crystal  space group  system  method  remark  result  experiment
V2CN  P-6m2, #187  -  DFT-PBEsol  -  incompressibility 273 GPa  -
LaH2I  R-3m  -  HSE06+D3(BJ)  -  computed bandgap energy 3.03 eV  -
Cd3Zn2SeSTe3  Cm  -  PET-MAD-S 1.6 (machine-learned potential)  -  cell volume per atom 28.9 Å3/atom  -
HfIr2Si2  I4/mmm, #139  -  DFT-r2SCAN  -  lowest zone-center optical phonon frequency (negative if imaginary) 76.32 cm-1  -
CaNi2InZn2  P-3m1, #164  lattice parameters set to CaNi2AgZn2 values  MACE-MPA-0 (machine-learned potential)  -  lowest zone-center optical phonon frequency (negative if imaginary) 87.75 cm-1  -
InGaZnO4  R3m  -1.5% uniaxial strain along [1-100]  DD-r²SCANH+SOC  -  computed Eg^dir 4.002 eV  unstrained InGaZnO4 (R-3m): band gap = 3.5 eV (single crystal)
MnNi3S4  P-43m, #215  -  PET-OMat-S (machine-learned potential)  -  cell volume per atom 17.2 Å3/atom  -
Zr3Cd3Cu2  P-62m, #189  -  DFT-PBEsol  -  density 8.256 g/cc; average nearest-neighbor distance ⟨dNN⟩ 2.807 angstrom; a 7.514 angstrom; lattice constant c 3.035 angstrom; mean Cd-site bond distance (CN = 10) 3.032 angstrom  -
Hg2I4BrCl  P1, #1  -  rVV10  -  cell volume per atom 37.1 Å3/atom  -
InAlZnO4  R3m  -  LMBJ  -  computed Eg^dir 3.545 eV  -
Ta2RhNiCu2Al2  P-4m2, #115  -  DFT-HSE06  -  formation energy from the elements -0.42 eV per atom  -
TiHf2Ge6  C222, #21  -  DFT (LDA)  doubtful: it includes the strain energy of another functional's geometry  formation energy from the elements -0.51 eV per atom  -
GeGaSbSe  P3m1, #156  -  SevenNet-l3i5+D3(BJ) (machine-learned potential)  -  single-crystal elastic constant C44 12.80 GPa; Poisson's ratio (Voigt–Reuss–Hill average) 0.298  -
V6NiPt  Pm-3, #200  -  DFT-r2SCAN  -  density 8.862 g/cc; average nearest-neighbor distance ⟨dNN⟩ 2.389 angstrom; a 4.715 angstrom; mean V-site bond distance (CN = 14) 2.740 angstrom  -
FrCuS  Cmcm, #63  -  DFT-r2SCAN  -  a 5.464 angstrom; b 15.09 angstrom; lattice constant c 5.133 angstrom; density 5.001 g/cc; average nearest-neighbor distance ⟨dNN⟩ 2.635 angstrom  -
Li6AsO5I  F-43m, #216  -  DFT-r2SCAN  -  cell volume per atom 12.0 Å3/atom  -